Simulation summary

formula  space group  system  theory  remark  result
kesterite copper zinc germanium sulfide  #82  manganese-for-zinc substitution (Mn_Zn), sublattice concentration 1/5  DFT-HSE06  -  substitution energy -0.40 eV
trigonal LiBaInCl6  #149  neutral oxygen interstitial (O_i), 27-atom supercell, referenced to the pure elements  DFT-PBEsol  -  ΔEf 0.60 eV
(101)-oriented tetragonal Fe2AlB2 surface  #127  8.8 Å slab  HISS  doubtful: it includes the strain energy of another functional's geometry  specific surface energy 2.89 J m-2
(001)-oriented orthorhombic ScCu2Si surface  #63  12.6 Å slab  HISS  -  work function 3.87 eV
(100)-oriented orthorhombic TiCoGe surface  #62  9.2 Å slab  DFT (LDA)  doubtful: it includes the strain energy of another functional's geometry  specific surface energy 2.38 J m-2
monoclinic In3GaAs3Sb  #6  hafnium-for-indium substitution (Hf_In) (next to 2 As and 2 Sb), sublattice concentration 1/12  DFT (LDA)  doubtful: it includes the strain energy of another functional's geometry  substitution energy 0.52 eV
tetragonal Mg2Sc2Ag3Zn  #115  cadmium-for-magnesium substitution (Cd_Mg), 12.5% Cd substitution  DFT-HSE06  -  average DOS within approximately ±0.4 eV of the Fermi level 0.481 states/eV per atom
orthorhombic WMoS3Se  #26  two-dimensional crystal, 3 ML  optB88-vdW  doubtful  IP 5.92 eV